When Al<sub>2</sub>HgSiSb<sub>4</sub> [I-42m] is calculated with hybrid DFT (HSE06), the calculated E<sub>g</sub> (direct) is 1.17 eV.

When PtNiS<sub>2</sub> [Pmna] is calculated with r²SCAN+rVV10, the calculated E<sub>g</sub> (direct) is 0.17 eV.

When CuCo<sub>4</sub>Nb<sub>3</sub>Ti<sub>2</sub>Si<sub>5</sub> [I-4m2] is calculated with hybrid DFT (HSE06), the calculated E<sub>g</sub> (direct) is 1.19 eV.

We ran hybrid DFT (HSE06) on ZnHg<sub>3</sub>S<sub>4</sub> [I-42m] and found that its calculated E<sub>g</sub> (direct) is 1.01 eV.

When TcLaO<sub>5</sub> [I4<sub>1</sub>/amd] is calculated with hybrid DFT (HSE06), the calculated E<sub>g</sub> (direct) is 3.17 eV and the calculated electronic band gap E<sub>g</sub> with SOC included is 3.10 eV.

When Cu<sub>2</sub>SmLaO<sub>4</sub> [R-3m] is calculated with hybrid DFT (HSE06) (remark: 4f levels left out), the calculated E<sub>g</sub> (direct) is 3.94 eV.

When Au<sub>2</sub>ZnO<sub>4</sub> [I4<sub>1</sub>/amd] is calculated with hybrid DFT (HSE06), the calculated E<sub>g</sub> (direct) is 3.14 eV.

We ran hybrid DFT (HSE06) on RbCu2I2Br [Imm2] and found that its calculated E<sub>g</sub> (direct) is 3.12 eV.